* CaSiAs2 in Pna21: DFT (r2SCAN) shear modulus 30 GPa, Young's modulus 75 GPa
* monoclinic Al$_4$BeSb$_4$Te$_4$Zn$_3$ in Pm, no. 6: r²SCAN+rVV10 shear modulus 30 GPa, Young's modulus 76 GPa
* tetragonal AsIrSr in P4/nmm, no. 129: r²SCAN+rVV10 shear modulus 32 GPa, Young's modulus 77 GPa
* triclinic O$_8$ScTaZr$_2$ in P$\bar{1}$, no. 2: DFT (r2SCAN) shear modulus 113 GPa, Young's modulus 290 GPa
* hexagonal BeCo$_2$O$_4$ in P6$_3$mc, no. 186: r²SCAN+U+rVV10 shear modulus 152 GPa, Young's modulus 379 GPa
* orthorhombic Cs$_2$S$_2$Se$_2$W in Pnma, no. 62: DFT (r2SCAN) shear modulus 7 GPa, Young's modulus 18 GPa
* rhombohedral GaPSi$_2$ in R3m, no. 160: DFT (r2SCAN) shear modulus 63 GPa, Young's modulus 154 GPa
* 2H-S$_2$W: r²SCAN+D4 shear modulus 41 GPa, Young's modulus 100 GPa [experiment: S2W (P63/mmc): Young's modulus 302.4 GPa (monolayer)]
* orthorhombic Al$_2$GeO$_{10}$V$_2$ in Cmcm, no. 63: r²SCAN+U shear modulus 74 GPa, Young's modulus 184 GPa
* tetragonal MgS$_2$Zn in P$\bar{4}$m2, no. 115: r²SCAN+rVV10 shear modulus 26 GPa, Young's modulus 69 GPa
* trigonal C$_8$F$_{18}$Li$_{18}$Mn$_4$Ni$_3$O$_{24}$Zn in P3, no. 143: DFT (r2SCAN) shear modulus 49 GPa, Young's modulus 125 GPa
* orthorhombic CoMoTeO6 in No. 18: r²SCAN+U+rVV10 shear modulus 36 GPa, Young's modulus 92 GPa